Computed values

[r2SCAN] amorphous O₆₆.₆₇Ge₃₃.₃₃, In at the Ge position, mean value for the sites sampled (remark: the same calculation in HSE06 failed its lab check; a learned potential made the glass; only 2 of 6 sites gave a value): (-/2-) charge transition level above the VBM = 4.96 eV